DFT results

With DFT-PBEsol, we obtain for tin at the bismuth position in Pt₂BiTe₃ (P3̄m1, #164) (1 out of 6) an average DOS within approximately ±0.4 eV of the Fermi level of 0.417 states/eV per atom. With mBEEF, we obtain for hafnium at the zirconium position (14-fold site) in Zr₃Sb₄ (I4/mmm, #139) (1 out of 15) an average DOS within approximately ±0.4 eV of the Fermi level of 0.498 states/eV per atom. Calculations on the (100) surface of TiPtNiZn (I-4m2) (3.8 Å film) with DFT-HSE06 (remark: doubtful) yield a work function of 4.5 eV. With DFT-HSE06, we obtain for Be6Nb8V (P1) (close pair) an average DOS within approximately ±0.4 eV of the Fermi level of 0.767 states/eV per atom. Calculations on a neutral Te vacancy (site 1 of 3) in a sheet of PtPdTe3Se (24-atom cell, from the pure elements) with BEEF-vdW yield a formation energy E_f of 1.1 eV. With r2SCAN+rVV10+SOC, we obtain for Cu substituting for Cd in Pb2CdSnSe4 (P2/m) (1 in 4) (remark: doubtful: it includes the strain energy of another functional's geometry) a substitution energy of 1.2 eV. With DFT-r2SCAN, we obtain for aluminum at the antimony position (site 1 of 2) in Ca₈BiSb₅ (I4̄, #82) (1 out of 10) an average DOS within approximately ±0.4 eV of the Fermi level of 0.315 states/eV per atom. Calculations on the neutral phosphorus vacancy in Cs₂Al₂P₂O₉ (P1̄, #2) (45-atom host supercell) with PBEsol+SOC yield a M_tot per cell of 1.001 μB, a maximum local spin moment of 0.458 μB and a maximum absolute local orbital moment of 0.005 μB. With r2SCAN+SOC, we obtain for nickel at the gold position in CuAuO₂ (I4₁22, #98) (1 out of 8) an average DOS within approximately ±0.4 eV of the Fermi level of 0.477 states/eV per atom. Calculations on a (001)-oriented surface of La₄Pd₂Ag₅ (P2/m, #10) (slab thickness = 8.9 Å) with DFT-PBEsol yield an average DOS within approximately ±0.2 eV of the Fermi level of 0.802 states/eV per atom. Calculations on LaY₂Pd₉ (P4/mmm, #123) with r2SCAN+SOC yield an average DOS within approximately ±0.4 eV of the Fermi level of 0.406 states/eV per atom. With DFT-r2SCAN, we obtain for Ni₆Ag₂CoCu₃Sn₄ (Cm, #8) (remark: doubtful) an energy relative to the composition-weighted average of Ni₃AgCu₂Sn₂ and Ni₃AgCo₂Sn₂ in their Pm forms of 7.863 meV atom⁻¹.